Computed values

gaseous Ir(Me-amd)2 (name: bis(N,N'-dimethylacetamidinato)iridium) was studied in PBE0-D3(BJ)//ωB97X-D3(BJ) (remark: not checked against measurements; more diffuse functions might bind the anion more), where its EA_ad equals 0.05 eV and its vertical electron detachment energy of the anion equals 0.16 eV. Within r²SCAN-D4//ωB97X-D3(BJ), gaseous RuF(OH) (name: fluoro(hydroxo)ruthenium) (remark: not checked against measurements; an electronic state is unsure) is found to have an EA_ad of 1.66 eV and a vertical electron detachment energy of the anion of 1.77 eV. Within ωB97M-V//ωB97X-D3(BJ), gaseous SiH2N (remark: not checked against measurements) is found to have an EA_ad of 1.67 eV. gaseous IrH2 (name: iridium dihydride) was studied in CCSD(T)//ωB97X-D3(BJ) (remark: not checked against measurements; a ground state's spin is unsure), where its EA_ad equals 1.07 eV and its vertical electron detachment energy of the anion equals 1.06 eV. Within B2GP-PLYP-D3(BJ)//ωB97X-D3(BJ), gaseous HfF(NMe2)3 (name: tris(dimethylamido)fluorohafnium) (remark: not checked against measurements; the ion is at best metastable) is found to have an EA_ad of -0.62 eV and a vertical electron detachment energy of the anion of 0.62 eV. Within CCSD(T)//ωB97X-D3(BJ), gaseous Si(tBu)F2 (name: (tert-butyl)difluorosilicon) is found to have an EA_ad of 1.76 eV. Within r²SCAN-D4//ωB97X-D3(BJ), gaseous ZnMe(NiPr2) (name: (diisopropylamido)(methyl)zinc) (remark: not checked against measurements; the ion is at best metastable) is found to have an EA_ad of -0.32 eV and a vertical electron detachment energy of the anion of 0.69 eV. Within B2GP-PLYP-D3(BJ)//ωB97X-D3(BJ), gaseous RhCp(NMe3) (name: (cyclopentadienyl)(trimethylamine)rhodium) (remark: not checked against measurements; a ground state's spin is unsure; spin-contaminated; an electronic state is unsure; the ion is at best metastable; a dipole-bound anion wouldn't show in this basis) is found to have an EA_ad of -0.53 eV. gaseous HfCl2(SMe) (name: dichloro(methanethiolato)hafnium) was studied in ωB97M-V//ωB97X-D3(BJ) (remark: not checked against measurements; a ground state's spin is unsure), where its EA_ad equals 1.13 eV. Within B2GP-PLYP-D3(BJ)//ωB97X-D3(BJ), gaseous In(NMe3) (name: (trimethylamine)indium) (remark: not checked against measurements; more diffuse functions might bind the anion more; the ion is at best metastable; a dipole-bound anion wouldn't show in this basis) is found to have an EA_ad of -0.02 eV. gaseous GaMe2Et (name: ethyldimethylgallium) was studied in ωB97M-V//ωB97X-D3(BJ) (remark: not checked against measurements; the ion is at best metastable), where its EA_ad equals -0.17 eV and its vertical electron detachment energy of the anion equals 0.61 eV. Within ωB97M-V//ωB97X-D3(BJ), gaseous SbCl(NCO) (name: chloro(isocyanato)antimony) (remark: not checked against measurements) is found to have an EA_ad of 1.97 eV. Within B2GP-PLYP-D3(BJ)//ωB97X-D3(BJ), gaseous ZnH(NH2) (name: amidohydridozinc) (remark: not checked against measurements; more diffuse functions might bind the anion more; the ion is at best metastable) is found to have an EA_ad of -0.42 eV and a vertical electron detachment energy of the anion of 0.19 eV. Within CCSD(T)//ωB97X-D3(BJ), gaseous ZrCl3 (name: zirconium trichloride) (remark: not checked against measurements; a ground state's spin is unsure) is found to have an EA_ad of 1.45 eV and a vertical electron detachment energy of the anion of 1.54 eV. Within ωB97M-V//ωB97X-D3(BJ), gaseous TaCl3(NH2) (name: amidotrichlorotantalum) (remark: not checked against measurements; spin-contaminated) is found to have an EA_ad of 1.44 eV and a vertical electron detachment energy of the anion of 2.33 eV. gaseous InMe(NH3) (name: ammine(methyl)indium) was studied in B2GP-PLYP-D3(BJ)//ωB97X-D3(BJ) (remark: not checked against measurements; the ion is at best metastable; a dipole-bound anion wouldn't show in this basis), where its electron affinity (adiabatic, anion in loosely held pieces) equals -0.09 eV. Within CCSD(T)//ωB97X-D3(BJ), gaseous Si(iPr)Cl3 (name: trichloro(isopropyl)silane) is found to have an EA_ad of 0.22 eV. Within r²SCAN-D4//ωB97X-D3(BJ), gaseous SeH (name: selenium monohydride) (remark: this method's mean absolute error is over its lab check's limit) is found to have an EA_ad of 2.12 eV. Within PBE0-D3(BJ)//ωB97X-D3(BJ), gaseous SiHBr2I (name: dibromoiodosilane) (remark: not checked against measurements) is found to have an EA_ad of 1.28 eV and a vertical electron detachment energy of the anion of 2.73 eV. gaseous PtMe2(cod) (name: (1,5-cyclooctadiene)dimethylplatinum) was studied in PBE0-D3(BJ)//ωB97X-D3(BJ) (remark: not checked against measurements; more diffuse functions might bind the anion more; the ion is at best metastable; a dipole-bound anion wouldn't show in this basis), where its EA_ad equals -0.15 eV. Within r²SCAN-D4//ωB97X-D3(BJ), gaseous HN3 (name: hydrazoic acid) (remark: this method's mean absolute error is over its lab check's limit; the ion is at best metastable) is found to have an EA_ad of -0.08 eV. Within CCSD(T)//ωB97X-D3(BJ), gaseous MnBr(CO) (name: bromo(carbonyl)manganese) (remark: not checked against measurements; spin-contaminated; the ion may have a lower form) is found to have an EA_ad of 1.31 eV and a vertical electron detachment energy of the anion of 1.54 eV. gaseous TaCl4 (name: tantalum tetrachloride) was studied in PBE0-D3(BJ)//ωB97X-D3(BJ) (remark: not checked against measurements; a ground state's spin is unsure), where its EA_ad equals 1.79 eV and its vertical electron detachment energy of the anion equals 2.29 eV. gaseous SeO2F2 (name: difluorodioxoselenium) was studied in r²SCAN-D4//ωB97X-D3(BJ) (remark: this method's mean absolute error is over its lab check's limit), where its EA_ad equals 3.02 eV. Within PBE0-D3(BJ)//ωB97X-D3(BJ), gaseous AlH2(nPr) (name: dihydrido(propyl)aluminium) (remark: not checked against measurements) is found to have an EA_ad of 0.35 eV and a vertical electron detachment energy of the anion of 0.98 eV. Within PBE0-D3(BJ)//ωB97X-D3(BJ), gaseous BCl2(OH) (name: dichloro(hydroxy)borane) (remark: not checked against measurements; the ion is at best metastable) is found to have an EA_ad of -0.19 eV and a vertical electron detachment energy of the anion of 1.28 eV. Within B2GP-PLYP-D3(BJ)//ωB97X-D3(BJ), gaseous ZnEtPh (name: ethyl(phenyl)zinc) (remark: not checked against measurements; the ion is at best metastable) is found to have an EA_ad of -0.27 eV and a vertical electron detachment energy of the anion of 0.52 eV. Within r²SCAN-D4//ωB97X-D3(BJ), gaseous N2F4 (name: tetrafluorohydrazine) (remark: not checked against measurements) is found to have an electron affinity (adiabatic, anion in loosely held pieces) of 2.66 eV and a VDE (anion optimizes to a loose complex of fragments) of 5.10 eV. Within ωB97M-V//ωB97X-D3(BJ), gaseous GaCl(NMe3) (name: chloro(trimethylamine)gallium) (remark: not checked against measurements; more diffuse functions might bind the anion more; the ion is at best metastable; a dipole-bound anion wouldn't show in this basis) is found to have an EA_ad of -0.13 eV. Within PBE0-D3(BJ)//ωB97X-D3(BJ), gaseous SiH3(NCO) (name: (isocyanato)silane) (remark: not checked against measurements; the ion is at best metastable) is found to have an EA_ad of -0.33 eV and a vertical electron detachment energy of the anion of 1.42 eV. gaseous SiH(AsH3) (name: (arsine)hydridosilicon) was studied in ωB97M-V//ωB97X-D3(BJ) (remark: not checked against measurements; a ground state's spin is unsure), where its EA_ad equals 0.66 eV. Within B2GP-PLYP-D3(BJ)//ωB97X-D3(BJ), gaseous Ge2H6 (name: digermane) (remark: not checked against measurements; the ion is at best metastable) is found to have an EA_ad of -0.36 eV and a vertical electron detachment energy of the anion of 1.07 eV.